Simulation summary

Formula	Space group	Case	Functional	Remark	Result	experimental value
orthorhombic lanthanum dititanate	Cmc21	-	DFT-PBEsol	-	calculated band gap 2.81 eV	La2Ti2O7 (monoclinic perovskite, P21): band gap = 3.8 eV
GaInSb2	F-43m	-	PBE+D3(BJ)	-	calculated band gap 0.00 eV	Ga0.5In0.5Sb (alloy, F-43m): band gap = 0.34 eV
Ga4Te2SeS	P3m1	-	PET-OMat-S+D3(BJ) (machine-learned potential)	-	energy of formation -0.42 eV/atom	-
NbTaLi2O6	P4/mmm	-	mBJ	doubtful	hole mass (harmonic mean over directions) 1.832 m_e	-
zinc germanium dinitride	R3m	-	PET-OMat-S (machine-learned potential)	-	elastic constant C44 69.34 GPa	-
MoSTe	-	2D slab	DFT-PBEsol	doubtful	electron affinity 3.36 eV	-
Ge9Si	R3m	-	DFT (LDA)	-	bulk modulus 76 GPa	-
ordered Sn0.125Si0.875	P-43m	(001)-plane biaxial strain: -0.5%	GFN1-xTB (tight binding)	-	volume 22.9 Å³/atom	-